{"compound": "VFe3Si2", "space_group": "P-3m1", "method": "DFT (r2SCAN)", "highest magnetic moment on any atom [μB]": 1.40, "μ_0M [T]": 0.00, "abs(P(E_F)) [%]": 0.00, "energetic preference for ferromagnetism over the lowest-lying alternative ordering [meV per magnetic atom]": -28}
{"compound": "A15 V3Ge", "space_group": "Pm-3n", "method": "DFT (r2SCAN)", "remark": "the magnetic order is undecided", "highest magnetic moment on any atom [μB]": 0.12, "μ_0M [T]": 0.11, "abs(P(E_F)) [%]": 33, "energetic preference for ferromagnetism over the lowest-lying alternative ordering [meV per magnetic atom]": 1}
{"compound": "LaFe10Ga3C", "space_group": "Fmm2", "method": "DFT (r2SCAN)", "highest magnetic moment on any atom [μB]": 2.98, "μ_0M [T]": 0.00, "abs(P(E_F)) [%]": 0.00, "energetic preference for ferromagnetism over the lowest-lying alternative ordering [meV per magnetic atom]": -4}
{"compound": "CoP2O6 (cobalt metaphosphate)", "space_group": "C2/c", "method": "r2SCAN+U+rVV10", "highest magnetic moment on any atom [μB]": 2.63, "μ_0M [T]": 0.00, "energetic preference for ferromagnetism over the lowest-lying alternative ordering [meV per magnetic atom]": -2}
{"compound": "Sc4O", "space_group": "P2/m", "method": "DFT (r2SCAN)", "highest magnetic moment on any atom [μB]": 0.26, "μ_0M [T]": 0.00, "abs(P(E_F)) [%]": 0.00, "energetic preference for ferromagnetism over the lowest-lying alternative ordering [meV per magnetic atom]": -6}
{"compound": "Ag8V7ReF48", "space_group": "R-3", "method": "DFT (r2SCAN)", "remark": "the magnetic order is undecided", "highest magnetic moment on any atom [μB]": 0.89, "μ_0M [T]": 0.03, "energetic preference for ferromagnetism over the lowest-lying alternative ordering [meV per magnetic atom]": 0.0}
{"compound": "NiRuS4", "space_group": "P21/c", "method": "DFT (r2SCAN)", "highest magnetic moment on any atom [μB]": 1.25, "μ_0M [T]": 0.00, "energetic preference for ferromagnetism over the lowest-lying alternative ordering [meV per magnetic atom]": -66}
{"compound": "Mg14HgFeSi8O32", "space_group": "P-1", "method": "r2SCANh", "remark": "the magnetic order is undecided", "highest magnetic moment on any atom [μB]": 3.48, "μ_0M [T]": 0.08}